{"formula": "thermal (plasma-free) ALD of Ru on Ru(0001), Ru(dmbd)(CO)3 + (CH3)2NNH2 chemistry", "case": "doses: 10 Pa for 2 s then 100 Pa for 10 s, with 5 s purges, dmbd: 2,3-dimethylbutadiene", "xc": "a mean-field microkinetic model on optB88-vdW//rev-vdW-DF2 (worse than guessing on published processes)", "remark": "this model missed its lab check; the model has no sink for the precursor's carbon, so any that stays limits growth; no growth of Ru, with solid C favoured; that may be false, as this functional puts deposition too far uphill", "net growth per cycle (GPC) of Ru at 100 °C [atoms/nm²]": 0.00}